{"compound": "Sr2CuO2ICl", "space_group": "I4mm", "method": "HSE06 hybrid DFT", "computed min. direct gap [eV]": 2.68, "computed fundamental gap including spin–orbit effects [eV]": 2.68}
{"compound": "InBrF2", "space_group": "#12", "method": "HSE06 hybrid DFT", "computed min. direct gap [eV]": 4.37, "computed fundamental gap including spin–orbit effects [eV]": 4.13}